Relaxed structures from a DFT study of S on N's site at the threading edge (a-type) dislocation in AlN (P63mc)

They can include metastable forms and reference structures, such as a clean host or a free molecule. Learned potentials proposed many of the starting structures, and made any amorphous part.

The defect in the dipole's cell (Al340N339S, charge +1), relaxed in r2SCAN:
680
Lattice="26.4386 0 -0.0002 1.6211 26.9622 -0.0001 0 0 9.9566" pbc="T T T"
Al 23.554 18.837 0.059
Al 20.921 18.937 0.116
Al 20.012 22.043 0.101
Al 24.236 21.954 0.086
N 8.99 9.064 1.817
N 22.218 16.188 1.84
N 18.899 0.204 1.9
N 22.171 0.157 1.9
N 25.473 0.254 1.898
N 2.36 0.421 1.896
N 15.576 0.385 1.897
N 5.682 0.593 1.897
N 12.262 0.573 1.898
N 8.973 0.667 1.898
N 20.557 2.826 1.894
N 23.793 2.83 1.893
N 0.628 2.931 1.894
N 17.309 2.911 1.896
N 3.944 3.099 1.895
N 14.005 3.089 1.896
N 7.305 3.306 1.898
N 10.654 3.304 1.899
N 19 5.523 1.891
N 22.181 5.479 1.889
N 25.369 5.517 1.89
N 2.157 5.641 1.895
N 15.793 5.647 1.895
N 5.451 5.859 1.902
N 12.509 5.868 1.903
N 8.985 6.251 1.929
N 20.659 8.188 1.882
N 23.724 8.178 1.881
N 17.616 8.292 1.882
N 26.779 8.268 1.881
N 3.341 8.457 1.877
N 14.632 8.481 1.878
N 6.217 8.746 1.853
N 11.763 8.762 1.853
N 22.198 10.875 1.874
N 25.186 10.925 1.874
N 19.218 10.96 1.876
N 1.693 11.113 1.876
N 16.284 11.159 1.877
N 4.596 11.368 1.869
N 13.381 11.393 1.869
N 7.491 11.621 1.854
N 10.486 11.628 1.854
N 20.729 13.606 1.869
N 23.684 13.571 1.867
N 17.826 13.841 1.878
N 26.6 13.767 1.874
N 3.066 14.02 1.875
N 14.912 14.059 1.875
N 5.993 14.236 1.868
N 8.988 14.314 1.866
N 11.984 14.252 1.868
N 25.089 16.397 1.867
N 19.363 16.512 1.878
N 1.536 16.678 1.879
N 16.446 16.735 1.88
N 4.478 16.879 1.876
N 13.497 16.905 1.876
N 7.476 16.985 1.874
N 10.497 16.993 1.874
N 23.567 18.999 1.876
N 20.994 19.15 1.94
N 26.356 19.318 1.877
N 18.075 19.392 1.878
N 2.874 19.512 1.881
N 5.909 19.631 1.88
N 15.089 19.553 1.882
N 8.979 19.68 1.88
N 12.05 19.653 1.881
N 20.092 21.957 1.916
N 27.379 22.044 1.894
N 16.909 22.13 1.894
N 4.177 22.212 1.891
N 7.374 22.311 1.888
N 10.552 22.332 1.888
N 13.724 22.271 1.89
N 22.139 24.429 1.91
N 25.501 24.526 1.903
N 2.406 24.717 1.897
N 18.757 24.658 1.901
N 15.456 24.832 1.897
N 5.702 24.879 1.894
N 8.959 24.969 1.893
N 12.198 24.953 1.894
N 24.047 21.793 1.953
Al 18.919 2.019 2.474
Al 22.173 1.973 2.474
Al 25.449 2.057 2.474
Al 2.319 2.215 2.474
Al 15.621 2.185 2.474
Al 5.654 2.397 2.474
Al 12.297 2.381 2.474
Al 8.978 2.483 2.474
Al 20.58 4.627 2.475
Al 23.781 4.631 2.475
Al 0.57 4.725 2.476
Al 17.37 4.712 2.475
Al 3.843 4.887 2.478
Al 14.109 4.882 2.478
Al 7.202 5.097 2.498
Al 10.757 5.098 2.496
Al 19.103 7.319 2.479
Al 22.188 7.274 2.478
Al 25.281 7.311 2.478
Al 1.913 7.431 2.481
Al 16.05 7.441 2.48
Al 4.911 7.623 2.482
Al 13.066 7.635 2.481
Al 7.738 7.93 2.487
Al 10.248 7.939 2.488
Al 20.684 9.975 2.478
Al 23.707 9.963 2.478
Al 17.69 10.086 2.478
Al 26.715 10.057 2.478
Al 3.231 10.252 2.476
Al 14.75 10.281 2.475
Al 6.13 10.521 2.471
Al 11.853 10.536 2.471
Al 8.991 10.762 2.469
Al 22.198 12.645 2.478
Al 19.215 12.739 2.479
Al 25.193 12.699 2.478
Al 1.69 12.903 2.476
Al 16.298 12.957 2.475
Al 4.597 13.153 2.473
Al 13.388 13.18 2.473
Al 7.51 13.37 2.474
Al 10.472 13.378 2.474
Al 23.704 15.319 2.481
Al 20.71 15.361 2.481
Al 26.616 15.546 2.478
Al 17.828 15.636 2.478
Al 3.072 15.809 2.477
Al 14.916 15.851 2.475
Al 6.006 16.008 2.476
Al 11.973 16.025 2.475
Al 8.989 16.083 2.475
Al 22.222 17.885 2.484
Al 25.067 18.156 2.488
Al 19.435 18.309 2.493
Al 1.467 18.468 2.481
Al 16.525 18.53 2.477
Al 4.43 18.661 2.477
Al 13.539 18.69 2.475
Al 7.458 18.764 2.475
Al 10.507 18.773 2.474
Al 22.578 20.518 2.498
Al 25.862 21.05 2.488
Al 18.466 21.164 2.457
Al 2.626 21.283 2.473
Al 15.27 21.337 2.469
Al 5.808 21.413 2.472
Al 12.118 21.438 2.472
Al 8.969 21.465 2.472
Al 23.848 23.636 2.486
Al 20.379 23.697 2.465
Al 27.233 23.831 2.475
Al 17.056 23.923 2.466
Al 4.097 23.998 2.473
Al 7.351 24.101 2.472
Al 10.573 24.124 2.472
Al 13.794 24.063 2.472
Al 22.146 26.275 2.472
Al 25.463 26.344 2.475
Al 2.357 26.511 2.474
Al 18.817 26.452 2.47
Al 15.501 26.633 2.472
Al 5.676 26.675 2.472
Al 8.961 26.77 2.472
Al 12.219 26.756 2.472
N 7.706 7.841 4.34
N 10.279 7.845 4.34
N 8.992 10.732 4.326
N 7.518 13.351 4.349
N 10.465 13.358 4.349
N 22.228 17.841 4.321
N 25.057 18.133 4.35
N 18.919 2.036 4.385
N 22.174 1.989 4.385
N 25.45 2.079 4.383
N 2.319 2.243 4.384
N 15.621 2.209 4.385
N 5.658 2.424 4.388
N 12.294 2.405 4.389
N 8.978 2.505 4.389
N 20.582 4.638 4.379
N 23.781 4.644 4.378
N 0.566 4.742 4.379
N 17.374 4.725 4.381
N 3.838 4.909 4.384
N 14.115 4.9 4.385
N 7.218 5.13 4.391
N 10.743 5.128 4.392
N 19.109 7.317 4.37
N 22.189 7.276 4.371
N 25.276 7.313 4.37
N 1.898 7.425 4.367
N 16.066 7.431 4.368
N 4.88 7.599 4.36
N 13.099 7.608 4.361
N 20.682 9.967 4.366
N 23.708 9.958 4.366
N 26.72 10.046 4.365
N 17.685 10.071 4.366
N 3.236 10.234 4.363
N 14.746 10.26 4.364
N 6.134 10.493 4.352
N 11.85 10.507 4.352
N 22.197 12.637 4.362
N 19.202 12.722 4.363
N 25.204 12.686 4.361
N 1.704 12.885 4.364
N 16.286 12.936 4.366
N 4.61 13.133 4.361
N 13.376 13.159 4.361
N 20.698 15.34 4.358
N 23.711 15.302 4.356
N 26.625 15.529 4.363
N 17.818 15.613 4.366
N 3.08 15.793 4.366
N 14.908 15.833 4.366
N 6.013 15.995 4.361
N 11.967 16.011 4.361
N 8.989 16.072 4.359
N 19.425 18.268 4.364
N 1.452 18.455 4.371
N 16.532 18.515 4.373
N 4.423 18.654 4.371
N 13.541 18.681 4.37
N 7.456 18.761 4.369
N 10.507 18.769 4.368
N 25.824 21.062 4.4
N 18.449 21.152 4.384
N 2.605 21.291 4.388
N 15.278 21.338 4.383
N 5.799 21.422 4.38
N 12.122 21.444 4.378
N 8.967 21.472 4.377
N 23.851 23.64 4.396
N 20.388 23.753 4.386
N 27.223 23.849 4.39
N 17.062 23.939 4.389
N 4.092 24.018 4.385
N 7.35 24.118 4.382
N 10.574 24.139 4.382
N 13.798 24.077 4.384
N 22.147 26.288 4.394
N 25.463 26.363 4.39
N 2.356 26.538 4.386
N 18.817 26.483 4.387
N 5.677 26.701 4.385
N 15.5 26.656 4.387
N 8.962 26.791 4.385
N 12.219 26.776 4.385
N 22.6 20.572 4.469
Al 5.44 5.868 4.938
Al 12.521 5.876 4.937
Al 8.986 6.308 4.858
Al 8.991 9.004 4.938
Al 24.08 21.83 4.938
Al 18.895 0.237 4.963
Al 22.173 0.189 4.963
Al 25.48 0.288 4.962
Al 15.569 0.418 4.963
Al 2.365 0.454 4.962
Al 5.685 0.62 4.96
Al 12.257 0.598 4.96
Al 8.972 0.689 4.959
Al 20.557 2.848 4.962
Al 17.306 2.936 4.96
Al 23.796 2.855 4.961
Al 0.631 2.959 4.96
Al 3.946 3.128 4.958
Al 14.004 3.115 4.958
Al 7.306 3.334 4.952
Al 10.652 3.33 4.952
Al 19.004 5.533 4.96
Al 22.181 5.491 4.961
Al 25.367 5.53 4.959
Al 2.149 5.654 4.955
Al 15.801 5.657 4.955
Al 20.659 8.184 4.964
Al 23.724 8.175 4.964
Al 17.618 8.283 4.964
Al 26.779 8.261 4.964
Al 3.337 8.442 4.963
Al 14.637 8.463 4.962
Al 6.222 8.711 4.953
Al 11.758 8.724 4.953
Al 19.208 10.941 4.967
Al 22.197 10.861 4.968
Al 25.195 10.91 4.967
Al 1.706 11.092 4.964
Al 16.271 11.136 4.964
Al 4.612 11.342 4.961
Al 13.368 11.367 4.961
Al 7.505 11.59 4.958
Al 10.475 11.598 4.958
Al 23.692 13.547 4.971
Al 20.717 13.579 4.971
Al 26.619 13.742 4.967
Al 17.806 13.811 4.965
Al 3.087 13.995 4.964
Al 14.894 14.034 4.964
Al 6.01 14.214 4.963
Al 11.969 14.229 4.963
Al 8.989 14.297 4.961
Al 22.215 16.152 4.985
Al 25.101 16.362 4.973
Al 19.344 16.461 4.973
Al 1.551 16.653 4.969
Al 16.431 16.71 4.968
Al 4.49 16.86 4.968
Al 13.485 16.887 4.967
Al 7.481 16.973 4.965
Al 10.493 16.981 4.965
Al 23.543 18.926 4.958
Al 20.99 18.999 4.956
Al 26.34 19.293 4.984
Al 18.077 19.367 4.988
Al 2.867 19.499 4.974
Al 15.09 19.541 4.971
Al 5.907 19.628 4.969
Al 12.049 19.649 4.967
Al 8.979 19.679 4.966
Al 16.89 22.149 4.975
Al 19.934 22.086 5.037
Al 27.381 22.064 4.977
Al 4.177 22.227 4.969
Al 7.375 22.323 4.966
Al 10.552 22.342 4.965
Al 13.722 22.281 4.968
Al 22.14 24.47 4.973
Al 25.51 24.565 4.968
Al 2.411 24.749 4.966
Al 18.739 24.706 4.971
Al 5.706 24.904 4.965
Al 15.449 24.858 4.965
Al 8.961 24.989 4.963
Al 12.196 24.972 4.963
N 6.217 8.746 6.831
N 11.763 8.761 6.831
N 8.99 9.064 6.795
N 4.596 11.368 6.847
N 13.381 11.393 6.847
N 7.491 11.621 6.832
N 10.486 11.628 6.832
N 20.73 13.61 6.848
N 23.682 13.578 6.846
N 5.993 14.236 6.847
N 8.988 14.314 6.844
N 11.984 14.252 6.846
N 22.215 16.215 6.843
N 25.087 16.405 6.85
N 23.553 19.022 6.814
N 20.976 19.155 6.788
N 24.016 21.805 6.837
N 20.168 21.927 6.825
N 18.9 0.202 6.879
N 22.17 0.158 6.878
N 25.473 0.254 6.875
N 2.36 0.42 6.874
N 15.58 0.379 6.876
N 5.682 0.593 6.875
N 12.263 0.571 6.876
N 8.973 0.667 6.876
N 20.557 2.826 6.872
N 23.793 2.83 6.872
N 0.628 2.931 6.872
N 17.309 2.91 6.874
N 3.944 3.099 6.873
N 14.007 3.087 6.875
N 7.305 3.306 6.877
N 10.654 3.303 6.877
N 19 5.523 6.869
N 22.18 5.48 6.867
N 25.369 5.518 6.869
N 2.157 5.641 6.873
N 15.793 5.647 6.874
N 5.451 5.859 6.881
N 12.509 5.868 6.881
N 8.985 6.251 6.907
N 20.659 8.188 6.86
N 23.724 8.178 6.86
N 17.617 8.293 6.86
N 26.779 8.268 6.859
N 3.341 8.457 6.855
N 14.632 8.481 6.856
N 22.198 10.877 6.853
N 25.185 10.928 6.853
N 19.218 10.961 6.854
N 1.693 11.114 6.854
N 16.284 11.159 6.855
N 17.826 13.842 6.856
N 26.599 13.77 6.852
N 3.066 14.021 6.854
N 14.912 14.06 6.853
N 19.361 16.514 6.859
N 1.535 16.68 6.857
N 16.445 16.735 6.857
N 4.478 16.879 6.854
N 13.497 16.906 6.854
N 7.476 16.985 6.852
N 10.497 16.993 6.852
N 26.347 19.324 6.865
N 18.075 19.394 6.866
N 2.869 19.511 6.86
N 5.907 19.631 6.859
N 15.092 19.553 6.86
N 8.979 19.68 6.858
N 12.05 19.653 6.859
Al 22.41 20.576 6.932
N 27.363 22.042 6.882
N 16.929 22.127 6.875
N 4.172 22.21 6.871
N 7.373 22.311 6.867
N 10.553 22.332 6.867
N 13.73 22.269 6.869
N 22.143 24.429 6.896
N 25.5 24.526 6.883
N 18.768 24.64 6.879
N 2.404 24.716 6.875
N 15.459 24.829 6.875
N 5.702 24.879 6.872
N 8.959 24.969 6.872
N 12.199 24.952 6.873
Al 6.13 10.521 7.449
Al 11.853 10.536 7.449
Al 8.991 10.762 7.447
Al 22.216 17.945 7.442
Al 25.031 18.177 7.442
Al 19.455 18.319 7.438
Al 25.796 21.064 7.42
Al 18.497 21.157 7.435
Al 2.615 21.283 7.447
Al 15.279 21.335 7.449
Al 5.805 21.413 7.45
Al 23.856 23.609 7.436
Al 20.401 23.683 7.444
Al 27.229 23.831 7.448
Al 17.059 23.92 7.449
Al 25.463 26.344 7.447
Al 18.919 2.017 7.452
Al 22.173 1.973 7.452
Al 25.449 2.057 7.451
Al 2.319 2.215 7.452
Al 15.623 2.182 7.452
Al 5.654 2.397 7.452
Al 12.297 2.38 7.452
Al 8.978 2.482 7.452
Al 20.58 4.627 7.453
Al 23.781 4.631 7.453
Al 0.57 4.725 7.454
Al 17.37 4.712 7.454
Al 3.843 4.887 7.456
Al 14.11 4.881 7.456
Al 7.202 5.097 7.476
Al 10.757 5.098 7.475
Al 19.103 7.319 7.457
Al 22.188 7.274 7.456
Al 25.281 7.312 7.457
Al 1.912 7.431 7.459
Al 16.051 7.441 7.458
Al 4.911 7.623 7.46
Al 13.066 7.634 7.46
Al 7.738 7.931 7.465
Al 10.248 7.939 7.467
Al 20.684 9.975 7.457
Al 23.707 9.965 7.456
Al 17.69 10.087 7.457
Al 26.714 10.059 7.456
Al 3.231 10.252 7.454
Al 14.75 10.281 7.454
Al 22.198 12.648 7.456
Al 19.216 12.741 7.456
Al 25.191 12.703 7.455
Al 1.689 12.905 7.453
Al 16.299 12.957 7.453
Al 4.596 13.154 7.452
Al 13.388 13.18 7.451
Al 7.51 13.37 7.452
Al 10.472 13.378 7.452
Al 23.701 15.33 7.456
Al 20.709 15.369 7.457
Al 17.827 15.637 7.454
Al 26.613 15.551 7.453
Al 3.07 15.811 7.454
Al 14.916 15.852 7.454
Al 6.006 16.009 7.454
Al 11.973 16.025 7.453
Al 8.989 16.083 7.453
Al 1.457 18.471 7.458
Al 16.527 18.528 7.457
Al 4.426 18.662 7.454
Al 13.54 18.69 7.453
Al 7.457 18.764 7.453
Al 10.507 18.773 7.452
Al 12.12 21.438 7.45
Al 8.969 21.465 7.45
Al 4.096 23.997 7.45
Al 7.351 24.1 7.451
Al 10.573 24.123 7.451
Al 13.796 24.062 7.451
Al 22.149 26.274 7.452
Al 18.822 26.443 7.451
Al 2.356 26.511 7.451
Al 15.502 26.631 7.451
Al 5.676 26.674 7.45
Al 8.961 26.769 7.45
Al 12.219 26.755 7.45
N 19.109 7.317 9.348
N 22.189 7.276 9.349
N 25.276 7.313 9.348
N 1.899 7.425 9.345
N 16.066 7.431 9.346
N 4.88 7.599 9.339
N 13.099 7.607 9.339
N 7.706 7.841 9.318
N 10.279 7.845 9.318
N 20.682 9.968 9.344
N 23.708 9.959 9.344
N 26.72 10.047 9.343
N 17.685 10.071 9.344
N 3.237 10.234 9.342
N 14.745 10.259 9.342
N 6.134 10.493 9.33
N 11.85 10.507 9.33
N 8.992 10.732 9.304
N 22.196 12.639 9.34
N 19.201 12.722 9.341
N 25.203 12.688 9.339
N 1.705 12.885 9.342
N 16.283 12.934 9.343
N 4.611 13.133 9.339
N 13.375 13.158 9.339
N 7.518 13.351 9.328
N 10.465 13.358 9.328
N 20.692 15.341 9.333
N 23.71 15.308 9.33
N 26.63 15.528 9.339
N 17.808 15.606 9.343
N 3.081 15.794 9.344
N 14.905 15.833 9.344
N 6.013 15.995 9.339
N 11.966 16.011 9.339
N 8.989 16.072 9.337
N 22.2 17.88 9.316
N 25.048 18.136 9.324
N 19.416 18.258 9.336
N 1.448 18.456 9.349
N 4.422 18.654 9.349
N 13.541 18.682 9.348
N 7.455 18.761 9.347
N 10.506 18.769 9.347
S 22.173 20.882 9.327
N 18.918 2.036 9.363
N 22.174 1.992 9.363
N 25.452 2.086 9.361
N 2.32 2.244 9.362
N 15.621 2.207 9.363
N 5.658 2.424 9.367
N 12.294 2.404 9.367
N 8.978 2.504 9.367
N 20.582 4.639 9.357
N 23.781 4.645 9.357
N 0.566 4.744 9.357
N 17.374 4.725 9.359
N 3.838 4.909 9.362
N 14.115 4.899 9.363
N 7.218 5.13 9.37
N 10.744 5.128 9.37
N 16.528 18.514 9.351
N 25.804 21.076 9.377
N 18.477 21.159 9.363
N 2.606 21.29 9.364
N 15.285 21.338 9.36
N 5.799 21.421 9.358
N 12.124 21.444 9.356
N 8.968 21.472 9.355
N 20.385 23.741 9.369
N 23.891 23.667 9.38
N 17.062 23.94 9.367
N 27.229 23.856 9.368
N 4.093 24.019 9.363
N 7.351 24.118 9.36
N 10.575 24.139 9.36
N 13.799 24.077 9.362
N 22.149 26.29 9.373
N 25.47 26.384 9.364
N 2.358 26.542 9.364
N 18.818 26.477 9.364
N 5.678 26.701 9.364
N 15.501 26.655 9.365
N 8.962 26.791 9.363
N 12.219 26.776 9.364
Al 8.986 6.308 9.836
Al 18.894 0.236 9.941
Al 22.174 0.193 9.941
Al 25.485 0.298 9.941
Al 15.57 0.415 9.941
Al 2.367 0.456 9.941
Al 5.686 0.62 9.939
Al 12.258 0.598 9.939
Al 8.973 0.688 9.937
Al 20.557 2.849 9.94
Al 17.306 2.936 9.938
Al 23.796 2.857 9.939
Al 0.632 2.962 9.938
Al 3.946 3.128 9.936
Al 14.004 3.114 9.936
Al 7.306 3.334 9.93
Al 10.653 3.33 9.93
Al 19.003 5.534 9.938
Al 22.181 5.491 9.939
Al 25.367 5.531 9.937
Al 2.149 5.655 9.933
Al 15.801 5.657 9.933
Al 5.44 5.868 9.916
Al 12.521 5.875 9.915
Al 20.659 8.184 9.942
Al 23.724 8.176 9.942
Al 17.618 8.283 9.942
Al 26.779 8.262 9.942
Al 3.337 8.442 9.941
Al 14.637 8.463 9.941
Al 6.222 8.711 9.931
Al 11.758 8.724 9.931
Al 8.991 9.004 9.917
Al 19.208 10.941 9.945
Al 22.197 10.862 9.946
Al 25.194 10.911 9.945
Al 1.707 11.092 9.943
Al 16.27 11.134 9.942
Al 4.612 11.343 9.939
Al 13.368 11.366 9.939
Al 7.505 11.59 9.936
Al 10.475 11.598 9.936
Al 23.691 13.549 9.949
Al 20.715 13.578 9.949
Al 26.621 13.74 9.945
Al 17.803 13.807 9.944
Al 3.087 13.995 9.942
Al 14.893 14.033 9.942
Al 6.01 14.214 9.941
Al 11.968 14.23 9.941
Al 8.989 14.297 9.939
Al 22.209 16.151 9.943
Al 25.109 16.351 9.947
Al 19.329 16.45 9.946
Al 1.553 16.653 9.947
Al 16.427 16.71 9.947
Al 4.491 16.86 9.946
Al 13.484 16.887 9.945
Al 7.481 16.973 9.943
Al 10.493 16.981 9.943
Al 15.089 19.542 9.95
Al 5.907 19.628 9.947
Al 12.049 19.649 9.946
Al 8.979 19.679 9.945
Al 16.907 22.148 9.949
Al 27.398 22.071 9.947
Al 4.179 22.228 9.946
Al 7.375 22.323 9.944
Al 10.553 22.342 9.943
Al 13.726 22.281 9.944
Al 22.137 24.473 9.948
Al 25.532 24.602 9.943
Al 18.747 24.693 9.948
Al 2.416 24.754 9.945
Al 5.707 24.905 9.943
Al 15.451 24.857 9.944
Al 8.962 24.989 9.941
Al 12.196 24.972 9.941
Al 26.339 19.297 9.955
Al 18.071 19.373 9.953
Al 2.867 19.499 9.951
